Relaxed structures from a DFT study of interstitial Si at the C core of the 90° Shockley partial in SiC (F-43m)

They can include metastable forms and reference structures, such as a clean host or a free molecule. Learned potentials proposed many of the starting structures, and made any amorphous part.

The defect in the perfect supercell (C288Si289, charge +1, net moment 1 μB), relaxed in r2SCAN:
577
Lattice="16.0065 -15.0911 0 16.0065 15.0911 0 0 0 12.3218" pbc="T T T"
Si 16.012 -15.082 0.003
C 16.006 -13.202 0.001
Si 17.785 -12.574 0
C 12.448 -10.687 0.001
C 17.783 -10.689 -0.001
Si 14.226 -10.059 0
Si 19.558 -10.062 -0.001
C 8.893 -8.173 0.001
C 14.226 -8.174 0
Si 10.671 -7.544 0
Si 16.003 -7.545 -0.001
Si 21.33 -7.546 -0.001
C 10.671 -5.658 0
C 16.004 -5.66 -0.001
C 21.328 -5.659 0
Si 7.118 -5.03 0.001
Si 12.449 -5.031 -0.001
Si 23.086 -5.023 0.013
C 7.115 -3.143 0
C 12.45 -3.144 -0.001
C 23.116 -3.141 0
C 28.458 -3.097 0.01
Si 3.563 -2.514 0.001
Si 8.894 -2.516 0
Si 14.227 -2.518 -0.001
Si 19.558 -2.514 -0.001
Si 24.88 -2.485 0.016
C 3.557 -0.629 0.001
C 8.893 -0.628 -0.001
C 19.563 -0.629 -0.001
C 24.894 -0.616 0.005
C 30.237 -0.619 0.003
Si 5.336 -0.002 0
Si 10.671 -0.005 -0.001
Si 16.008 -0.005 -0.001
Si 21.339 0.004 0.001
Si 26.674 0.011 0.004
C 5.333 1.884 -0.001
C 16.009 1.883 0
C 21.342 1.888 0.001
C 26.676 1.891 0.002
Si 7.109 2.507 0
Si 17.789 2.511 0.001
Si 23.119 2.519 0.002
Si 28.455 2.521 0.002
C 17.788 4.4 0.001
C 23.121 4.403 0.002
Si 8.877 5.003 0.003
Si 14.247 4.997 0.01
Si 19.57 5.029 0.002
Si 24.899 5.034 0.001
C 8.849 6.9 0.003
C 14.258 6.897 0.029
C 19.569 6.916 0.002
Si 16.047 7.54 0.011
Si 21.349 7.546 0.002
C 16.005 9.426 0.005
C 21.344 9.432 0.001
Si 17.801 10.063 0.003
C 17.785 11.947 0.002
Si 14.25 12.599 0.01
Si 10.588 7.413 0.138
Si 12.557 10.184 0.134
Si 15.117 -12.572 1.541
C 15.115 -10.688 1.54
C 20.449 -10.69 1.539
Si 11.559 -10.058 1.541
Si 16.893 -10.06 1.54
C 11.559 -8.173 1.54
C 16.892 -8.174 1.539
C 22.22 -8.176 1.541
Si 8.006 -7.544 1.541
Si 13.337 -7.545 1.54
Si 18.667 -7.546 1.539
C 8.005 -5.658 1.541
C 13.338 -5.659 1.54
C 18.669 -5.66 1.54
C 24.013 -5.661 1.528
Si 9.783 -5.03 1.54
Si 15.115 -5.031 1.539
Si 20.44 -5.027 1.542
C 4.448 -3.144 1.541
C 9.782 -3.144 1.54
C 15.116 -3.145 1.539
C 20.449 -3.143 1.54
C 25.792 -3.148 1.532
Si 6.228 -2.515 1.541
Si 11.56 -2.518 1.539
Si 16.893 -2.517 1.539
Si 22.22 -2.508 1.543
C 0.89 -0.627 1.542
C 6.225 -0.629 1.54
C 11.561 -0.629 1.539
C 16.896 -0.631 1.539
C 22.229 -0.626 1.541
C 27.564 -0.617 1.546
Si 2.67 0.002 1.541
Si 8.003 -0.004 1.54
Si 13.339 -0.005 1.539
Si 18.673 -0.001 1.54
Si 24.003 0.011 1.545
Si 29.347 0.01 1.546
C 2.667 1.887 1.54
C 8.002 1.885 1.539
C 13.34 1.887 1.538
C 18.675 1.885 1.54
C 24.008 1.891 1.543
C 29.344 1.89 1.542
Si 4.444 2.514 1.54
Si 9.78 2.505 1.542
Si 15.123 2.505 1.542
Si 20.453 2.516 1.541
Si 25.786 2.522 1.543
C 9.781 4.399 1.54
C 15.126 4.393 1.546
C 20.455 4.402 1.542
C 25.788 4.404 1.542
Si 6.216 5.025 1.542
Si 16.907 5.024 1.545
Si 22.233 5.032 1.542
C 16.908 6.914 1.548
C 22.234 6.918 1.542
Si 18.688 7.545 1.544
C 18.678 9.431 1.542
Si 20.46 10.062 1.542
C 15.122 11.95 1.545
Si 16.906 12.582 1.546
Si 23.981 -7.547 1.555
Si 25.763 -5.015 1.578
Si 27.559 -2.485 1.56
Si 11.563 5.001 1.552
C 11.578 6.898 1.576
Si 13.353 7.536 1.563
C 13.363 9.425 1.579
Si 15.149 10.071 1.556
C 16.005 -13.204 3.081
Si 17.784 -12.575 3.081
C 12.448 -10.688 3.081
C 17.783 -10.689 3.08
Si 14.226 -10.059 3.081
Si 19.559 -10.061 3.08
C 8.893 -8.173 3.081
C 14.226 -8.174 3.08
C 19.557 -8.174 3.079
Si 10.671 -7.544 3.081
Si 16.003 -7.545 3.079
Si 21.329 -7.547 3.082
C 10.671 -5.659 3.08
C 16.004 -5.659 3.079
C 21.342 -5.659 3.076
Si 7.118 -5.03 3.081
Si 12.449 -5.031 3.08
Si 17.779 -5.03 3.08
Si 23.114 -5.023 3.082
C 7.115 -3.143 3.081
C 12.449 -3.144 3.079
C 17.783 -3.145 3.079
C 23.118 -3.143 3.078
C 28.457 -3.141 3.083
Si 3.563 -2.514 3.082
Si 8.894 -2.517 3.08
Si 14.227 -2.518 3.079
Si 19.558 -2.514 3.08
Si 24.89 -2.512 3.085
C 3.558 -0.628 3.081
C 8.893 -0.629 3.08
C 14.229 -0.63 3.078
C 19.562 -0.629 3.08
C 24.899 -0.629 3.08
C 30.234 -0.626 3.083
Si 0.002 0.004 3.083
Si 5.337 -0.001 3.081
Si 10.672 -0.005 3.08
Si 16.007 -0.005 3.08
Si 21.338 0.003 3.081
Si 26.674 0.013 3.086
C 5.335 1.887 3.08
C 10.672 1.884 3.079
C 16.009 1.882 3.081
C 21.342 1.887 3.081
C 26.675 1.892 3.083
Si 7.112 2.512 3.08
Si 12.452 2.503 3.083
Si 17.788 2.512 3.081
Si 23.119 2.519 3.083
Si 28.454 2.52 3.082
C 7.112 4.401 3.079
C 12.455 4.393 3.084
C 17.79 4.399 3.083
C 23.121 4.404 3.082
Si 8.886 5.022 3.083
Si 14.237 5.021 3.084
Si 19.569 5.029 3.083
Si 24.899 5.034 3.082
C 8.891 6.916 3.078
C 14.238 6.912 3.085
C 19.569 6.916 3.083
Si 10.666 7.543 3.102
Si 16.021 7.542 3.087
Si 21.349 7.546 3.083
C 10.677 9.429 3.071
C 16.018 9.43 3.088
C 21.345 9.432 3.081
Si 12.452 10.067 3.107
Si 17.799 10.063 3.086
C 17.789 11.947 3.083
Si 14.234 12.585 3.086
Si 15.116 -12.573 4.622
C 15.115 -10.689 4.621
C 20.45 -10.69 4.619
Si 11.559 -10.058 4.622
Si 16.892 -10.06 4.62
C 11.559 -8.173 4.621
C 16.892 -8.174 4.619
C 22.226 -8.175 4.618
Si 8.006 -7.544 4.622
Si 13.337 -7.545 4.62
Si 18.666 -7.545 4.619
Si 23.997 -7.548 4.618
C 8.004 -5.658 4.622
C 13.337 -5.659 4.62
C 18.672 -5.659 4.618
C 24.009 -5.66 4.618
Si 9.783 -5.031 4.621
Si 15.114 -5.031 4.619
Si 20.446 -5.028 4.618
Si 25.776 -5.021 4.616
C 4.449 -3.144 4.622
C 9.782 -3.144 4.62
C 15.116 -3.145 4.619
C 20.451 -3.144 4.619
C 25.788 -3.143 4.621
Si 6.228 -2.515 4.621
Si 11.56 -2.518 4.62
Si 16.893 -2.517 4.619
Si 22.224 -2.511 4.619
Si 27.564 -2.504 4.623
C 0.89 -0.628 4.622
C 6.225 -0.629 4.62
C 11.561 -0.631 4.619
C 16.896 -0.631 4.62
C 22.23 -0.628 4.621
C 27.565 -0.624 4.622
Si 2.67 0.001 4.621
Si 8.003 -0.003 4.62
Si 13.34 -0.007 4.619
Si 18.673 -0.001 4.62
Si 24.005 0.003 4.622
Si 29.345 0.007 4.622
C 2.667 1.887 4.62
C 8.003 1.886 4.619
C 13.342 1.88 4.619
C 18.675 1.885 4.621
C 24.009 1.887 4.622
C 29.344 1.889 4.622
Si 4.444 2.514 4.62
Si 9.781 2.508 4.618
Si 15.121 2.507 4.621
Si 20.453 2.516 4.621
Si 25.785 2.522 4.622
C 9.782 4.399 4.618
C 15.122 4.397 4.621
C 20.455 4.402 4.622
C 25.787 4.405 4.622
Si 6.219 5.028 4.618
Si 11.559 5.019 4.621
Si 16.902 5.026 4.621
Si 22.233 5.032 4.622
C 11.564 6.912 4.621
C 16.902 6.914 4.623
C 22.234 6.918 4.622
Si 13.345 7.542 4.62
Si 18.684 7.545 4.623
C 13.345 9.429 4.623
C 18.682 9.431 4.623
Si 15.128 10.065 4.625
Si 20.461 10.062 4.622
C 15.12 11.947 4.622
Si 16.902 12.58 4.621
Si 10.659 7.537 6.137
Si 12.452 10.074 6.136
C 16.005 -13.204 6.161
Si 17.784 -12.575 6.16
C 12.448 -10.688 6.162
C 17.782 -10.689 6.16
Si 14.226 -10.059 6.161
Si 19.558 -10.062 6.159
C 8.893 -8.173 6.162
C 14.226 -8.174 6.16
C 19.557 -8.175 6.158
Si 10.671 -7.544 6.161
Si 16.002 -7.545 6.16
Si 21.33 -7.545 6.154
C 10.671 -5.659 6.161
C 16.004 -5.659 6.159
C 21.338 -5.659 6.159
Si 7.117 -5.03 6.162
Si 12.449 -5.031 6.16
Si 17.78 -5.03 6.158
Si 23.108 -5.027 6.152
C 7.115 -3.144 6.161
C 12.449 -3.145 6.16
C 17.783 -3.145 6.159
C 23.119 -3.144 6.16
C 28.456 -3.14 6.16
Si 3.562 -2.514 6.161
Si 8.894 -2.517 6.16
Si 14.227 -2.518 6.16
Si 19.558 -2.514 6.158
Si 24.892 -2.507 6.155
C 3.558 -0.628 6.161
C 8.893 -0.63 6.16
C 14.228 -0.631 6.16
C 19.562 -0.629 6.16
C 24.898 -0.628 6.163
C 30.234 -0.627 6.162
Si 0.002 0.004 6.161
Si 5.337 -0.001 6.16
Si 10.671 -0.006 6.159
Si 16.007 -0.005 6.16
Si 21.338 0.003 6.16
Si 26.673 0.01 6.159
C 5.334 1.886 6.16
C 10.672 1.883 6.159
C 16.009 1.881 6.159
C 21.342 1.887 6.161
C 26.675 1.891 6.162
Si 7.111 2.511 6.159
Si 12.453 2.502 6.156
Si 17.788 2.511 6.161
Si 23.119 2.518 6.161
Si 28.455 2.521 6.161
C 7.112 4.401 6.159
C 12.455 4.391 6.155
C 17.789 4.399 6.161
C 23.121 4.403 6.162
Si 8.887 5.023 6.154
Si 14.234 5.02 6.158
Si 19.569 5.029 6.162
Si 24.899 5.034 6.162
C 8.888 6.914 6.155
C 14.232 6.913 6.161
C 19.569 6.916 6.162
Si 16.018 7.542 6.159
Si 21.348 7.546 6.162
C 10.675 9.428 6.168
C 16.017 9.429 6.159
C 21.344 9.432 6.163
Si 17.798 10.062 6.16
C 17.788 11.947 6.162
Si 14.233 12.582 6.158
Si 15.117 -12.572 7.701
C 15.115 -10.688 7.701
C 20.448 -10.691 7.699
Si 11.559 -10.058 7.702
Si 16.893 -10.06 7.7
C 11.56 -8.173 7.702
C 16.892 -8.174 7.7
C 22.218 -8.176 7.695
Si 8.006 -7.544 7.702
Si 13.337 -7.545 7.701
Si 18.666 -7.546 7.698
Si 23.979 -7.549 7.674
C 8.004 -5.658 7.702
C 13.338 -5.659 7.7
C 18.669 -5.66 7.698
C 24.006 -5.664 7.704
Si 9.783 -5.031 7.701
Si 15.115 -5.031 7.699
Si 20.439 -5.028 7.694
Si 25.753 -5.012 7.666
C 4.447 -3.144 7.702
C 9.782 -3.144 7.701
C 15.116 -3.145 7.7
C 20.448 -3.144 7.698
C 25.792 -3.145 7.708
Si 6.227 -2.516 7.701
Si 11.56 -2.518 7.7
Si 16.893 -2.517 7.699
Si 22.22 -2.509 7.696
Si 27.56 -2.486 7.678
C 0.89 -0.627 7.702
C 6.224 -0.629 7.701
C 11.561 -0.63 7.7
C 16.896 -0.631 7.7
C 22.229 -0.626 7.7
C 27.564 -0.618 7.701
Si 2.67 0.002 7.701
Si 8.003 -0.004 7.699
Si 13.339 -0.006 7.701
Si 18.673 -0.001 7.7
Si 24.003 0.01 7.698
Si 29.346 0.01 7.7
C 2.666 1.887 7.701
C 8.002 1.884 7.699
C 13.34 1.886 7.701
C 18.675 1.885 7.701
C 24.008 1.89 7.701
C 29.344 1.89 7.702
Si 4.444 2.514 7.699
Si 9.779 2.504 7.697
Si 15.122 2.503 7.697
Si 20.453 2.515 7.702
Si 25.786 2.521 7.702
C 9.78 4.397 7.697
C 15.124 4.392 7.695
C 20.455 4.401 7.702
C 25.788 4.404 7.702
Si 6.214 5.025 7.696
Si 11.562 4.997 7.682
Si 16.905 5.023 7.7
Si 22.234 5.032 7.702
C 11.573 6.894 7.665
C 16.906 6.913 7.697
C 22.234 6.917 7.702
Si 13.348 7.536 7.693
Si 18.687 7.544 7.7
C 13.361 9.427 7.669
C 18.675 9.431 7.704
Si 15.149 10.071 7.686
Si 20.459 10.062 7.704
C 15.121 11.95 7.701
Si 16.906 12.582 7.701
Si 10.588 7.44 9.092
Si 12.527 10.17 9.105
C 16.006 -13.202 9.242
Si 17.785 -12.574 9.241
C 12.448 -10.688 9.242
C 17.783 -10.689 9.241
Si 14.226 -10.059 9.241
Si 19.558 -10.062 9.239
C 8.893 -8.173 9.242
C 14.226 -8.174 9.241
C 19.557 -8.175 9.239
Si 10.671 -7.544 9.242
Si 16.003 -7.545 9.24
Si 21.327 -7.547 9.236
C 10.671 -5.659 9.241
C 16.004 -5.66 9.24
C 21.329 -5.66 9.235
Si 7.117 -5.03 9.242
Si 12.449 -5.031 9.241
Si 17.779 -5.031 9.239
Si 23.088 -5.019 9.224
C 7.115 -3.144 9.242
C 12.449 -3.144 9.241
C 17.783 -3.145 9.24
C 23.113 -3.14 9.239
C 28.46 -3.105 9.235
Si 3.563 -2.515 9.242
Si 8.894 -2.517 9.241
Si 14.228 -2.518 9.24
Si 19.558 -2.514 9.239
Si 24.877 -2.491 9.228
C 3.556 -0.63 9.242
C 8.893 -0.629 9.24
C 14.229 -0.63 9.24
C 19.562 -0.629 9.241
C 24.895 -0.619 9.24
C 30.236 -0.619 9.243
Si 0.005 0.007 9.242
Si 5.336 -0.002 9.241
Si 10.672 -0.006 9.24
Si 16.008 -0.005 9.24
Si 21.338 0.003 9.241
Si 26.674 0.013 9.241
C 5.333 1.884 9.241
C 10.672 1.886 9.239
C 16.009 1.883 9.24
C 21.342 1.887 9.242
C 26.676 1.891 9.243
Si 7.109 2.507 9.238
Si 12.45 2.501 9.241
Si 17.789 2.511 9.241
Si 23.119 2.519 9.242
Si 28.455 2.52 9.242
C 7.104 4.395 9.238
C 12.45 4.411 9.243
C 17.789 4.399 9.241
C 23.121 4.403 9.242
Si 8.873 4.998 9.231
Si 14.247 4.997 9.232
Si 19.57 5.029 9.242
Si 24.899 5.033 9.242
C 8.853 6.899 9.23
C 14.258 6.893 9.213
C 19.568 6.916 9.242
Si 16.043 7.538 9.235
Si 21.348 7.546 9.242
C 15.998 9.428 9.245
C 21.344 9.432 9.243
Si 17.799 10.065 9.244
C 17.786 11.946 9.243
Si 14.253 12.604 9.235
C 10.682 9.419 9.276
Si 15.117 -12.571 10.783
C 15.115 -10.688 10.782
C 20.448 -10.691 10.78
Si 11.559 -10.058 10.783
Si 16.893 -10.06 10.781
C 11.56 -8.173 10.782
C 16.892 -8.174 10.781
C 22.221 -8.176 10.777
Si 23.98 -7.554 10.782
Si 8.006 -7.544 10.783
Si 13.337 -7.545 10.781
Si 18.667 -7.545 10.78
C 8.004 -5.658 10.782
C 13.338 -5.659 10.781
C 18.669 -5.66 10.78
C 23.961 -5.665 10.781
Si 9.783 -5.031 10.781
Si 15.115 -5.031 10.78
Si 20.439 -5.028 10.779
Si 25.615 -4.907 10.752
C 4.448 -3.144 10.783
C 9.782 -3.144 10.781
C 15.117 -3.145 10.78
C 20.449 -3.144 10.78
C 25.777 -3.097 10.785
Si 6.228 -2.515 10.782
Si 11.561 -2.518 10.781
Si 16.893 -2.517 10.78
Si 22.219 -2.507 10.78
Si 27.563 -2.489 10.787
C 0.887 -0.63 10.784
C 6.225 -0.628 10.781
C 11.561 -0.629 10.78
C 16.896 -0.631 10.781
C 22.229 -0.626 10.782
C 27.565 -0.621 10.783
Si 2.67 0 10.783
Si 8.004 -0.003 10.781
Si 13.34 -0.007 10.78
Si 18.673 -0.001 10.781
Si 24.002 0.01 10.783
Si 29.347 0.012 10.783
C 2.665 1.886 10.781
C 8.003 1.889 10.78
C 13.341 1.885 10.78
C 18.675 1.885 10.782
C 24.009 1.89 10.783
C 29.344 1.89 10.783
Si 4.443 2.513 10.781
Si 9.782 2.504 10.778
Si 15.123 2.503 10.782
Si 20.453 2.516 10.782
Si 25.786 2.521 10.783
C 9.78 4.412 10.777
C 15.123 4.396 10.781
C 20.455 4.402 10.783
C 25.788 4.404 10.783
Si 6.214 5.024 10.778
Si 11.557 4.98 10.787
Si 16.907 5.023 10.781
Si 22.233 5.032 10.783
C 16.905 6.913 10.783
C 22.233 6.918 10.783
C 11.556 6.972 10.789
Si 13.51 7.437 10.777
Si 18.689 7.544 10.784
Si 11.567 8.808 10.766
C 13.3 9.417 10.791
C 18.677 9.431 10.783
Si 15.168 10.078 10.793
Si 20.46 10.062 10.783
C 15.108 11.945 10.782
Si 16.907 12.58 10.782
C 19.559 -8.175 12.32
Si 17.78 -5.03 12.321
C 17.783 -3.145 12.32
C 14.229 -0.63 12.32
C 10.672 1.888 12.32
Si 12.453 2.503 12.319
C 7.106 4.396 12.32
C 12.455 4.411 12.32
C 10.702 9.406 12.27
